Calculated properties

The (110) surface of Pd2AuZn (Fm-3m) (6.6 Å film) was studied in r²SCAN, where its mean distance to the nearest neighbour equals 2.658 Å, its distance between the film's outermost nuclei equals 4.736 Å and its shortest distance between two atoms equals 2.639 Å.
S substituting for Se in InGa3Te3Se (P3m1) (1 in 4) was studied in SevenNet-0+D3(BJ) (machine-learned potential), where its substitution energy equals -0.1 eV.